Calculated properties

compound & space group & functional & DOS near E_F (about ±0.2 eV) [states/eV per atom] & modulus of rigidity (Hill average) [GPa] & E_VRH [GPa] & polycrystalline Poisson's ratio ν (Hill average) & longitudinal sound velocity v_l (polycrystalline) [km/s] & v_t (polycrystal) [km/s] \\
\hline
monoclinic Ni3AgSn2Bi & No. 8 & DFT-PBEsol & 0.532 & 36.93 & 99.80 & 0.351 & 4.034 & 1.931 \\